Within GGA-PBE, Ca3Mn4Si4 (I-43m) is found to have a formation energy of -0.34 eV/atom.
PtW<sub>3</sub> (Pm-3m, no. 221) (in the Ni<sub>3</sub>Pt lattice) was studied in MACE-MPA-0 (machine-learned potential), where its shear modulus (Hill average) equals 180.7 GPa, its Young's modulus (Hill average) equals 502.8 GPa, its elastic constant C11 equals 850.7 GPa, its elastic constant C12 equals 731.5 GPa, its elastic constant C44 equals 363.3 GPa and its Poisson's ratio (Hill average) equals 0.391.
Within GGA-PBEsol, ZrSc<sub>2</sub>Ba (P-6m2, no. 187) is found to have a volume of 27.9 Å³/atom.
AlBNSb (P3m1, no. 156) was studied in LDA (remark: doubtful), where its mean Fermi velocity equals 9.235 10⁵ m/s.
Within r²SCAN, PdTiZr<sub>2</sub>Si<sub>4</sub> (Pm, no. 6) (ε<sub>biax</sub> = +1.2% in the (010) plane) is found to have a volume of 17.1 Å³/atom.
IrTiSi (Pnma, no. 62) (+3.6% uniaxial strain parallel to [010]) was studied in GGA-PBEsol, where its volume equals 14.5 Å³/atom.
Within revTPSS, InNaO (P4/mmm) is found to have a density of states within about 0.2 eV of the Fermi level of 0.222 states/eV per atom and a mean Fermi velocity of 5.416 10⁵ m/s.
InTiN<sub>2</sub> (C2/m, no. 12) was studied in MACE-MPA-0 (machine-learned potential), where its shear modulus (Hill average) equals 74.95 GPa and its Young's modulus (Hill average) equals 198.3 GPa.
Within rev-vdW-DF2, ordered MoSe<sub>0.25</sub>Te<sub>1.75</sub> (P3m1, no. 156) (ε<sub>biax</sub> = +0.5% in the (0001) plane) is found to have a volume of 24.9 Å³/atom.
Within GGA-PBE, PbRuSr<sub>2</sub>O<sub>6</sub> (I4/m, no. 87) is found to have a net magnetic moment of 0.24 μB/atom.
As measured, SnSe2 (P-3m1) has a smallest direct gap of 1.97 eV (CdI2 type, single crystal, 77 K, allowed direct transitions, optical absorption edge). 1T-SnSe<sub>2</sub> (P-3m1, no. 164) was studied in PBE+D3, where its computed smallest direct gap equals 0.919 eV.
Ni<sub>2</sub>Ge (P6<sub>3</sub>/mmc, no. 194) (in the Ni<sub>2</sub>Si lattice) was studied in PW91, where its net magnetic moment equals 0.00 μB/atom.